{"compound": "KHgSbS3", "space_group": "C2/c, monoclinic", "method": "DFT-HSE06", "theoretical direct band gap [eV]": 2.80, "theoretical band gap with SOC [eV]": 2.55, "theoretical minimum direct band gap with spin-orbit coupling [eV]": 2.79}
{"compound": "In4SnSe7", "space_group": "Pc, monoclinic", "method": "r2SCAN+SOC", "spin splitting of the valence band [meV]": 3, "conduction-band spin splitting [meV]": 0.00, "coefficient α of the linear-in-k spin splitting in the conduction band [eV Å]": 0.10}
{"compound": "NpV2PoO8", "space_group": "Imm2", "method": "DFT-r2SCAN", "cell volume per atom [A^3/atom]": 14.1}
{"compound": "Y3Ga5O12", "space_group": "Ia-3d", "method": "DFT-r2SCAN", "shear modulus G [GPa]": 90.0, "modulus of elasticity in tension [GPa]": 230, "Poisson's ratio": 0.28, "volumetric mass density [g/cm^3]": 5.79, "bulk modulus B [GPa]": 176, "universal anisotropic index": 0.01, "measured": "shear modulus 92 GPa (garnet, single crystal, average from measured elastic constants, Brillouin scattering), Young's modulus 235 GPa (garnet, single crystal, average from measured elastic constants, Brillouin scattering), Poisson's ratio 0.28 (garnet, single crystal, average from measured elastic constants, Brillouin scattering), density 5.799 g/cm³ (garnet), bulk modulus 175 GPa (garnet, single crystal, from measured elastic constants, Brillouin scattering)"}